Calculated properties

With DFT (LDA), we obtain for Al on the Zn site in rhombohedral K4ZnAsP in R3m, #160 (1 in every 4 substituted) (remark: doubtful) a net spin magnetization integrated over the cell of 0.233 μ_B and a maximum atom-resolved spin moment of 0.042 μ_B.